Computed values

We ran r²SCAN on triclinic MoSr3Te5 (P-1) and found that its volume per atom is 34.5 A^3/atom.
We ran r²SCAN on Co2Pd3Zn4 (P4/nmm) (remark: the magnetic order is undecided) and found that its total magnetic moment per atom is 0.41 μB per atom.
We ran r²SCAN on monoclinic CuO5TaTi (C2/m) and found that its total magnetic moment per atom is 0.00 μB per atom.
When triclinic ZnCO3·5H2O (P-1) is calculated with HSE06, the calculated E_gap is 6.18 eV.